DFT results

According to r2SCAN, O vacancy near the amorphous HfO2/amorphous In2O3 interface (6.5 Å into the amorphous In2O3 from interface 1, at a site bonded to 4 In) (remark: one site in one model; one charge is only metastable; the glass itself may hold the carrier; a charge may be bound only by the small cell; the same calculation in HSE06 missed its lab check) has a trap energy E_T − E_V for the +1/0 transition, with respect to the a-In2O3 valence band of 1.66 eV.